{"compound": "reconstructed F-terminated amorphous HfO2", "system": "recoil ejection of F from the surface, 1.19 nm² slab at 0 K, outermost F launched along the outward normal, 1 bond to substrate Hf", "method": "r2SCAN molecular dynamics", "remark": "not checked against measurements; a learned potential made the glass", "estimated final outward KE of ejected F following a recoil of 8.365 eV [eV]": 0.52, "estimated final outward KE of ejected F following a recoil of 10.55 eV [eV]": 2.69}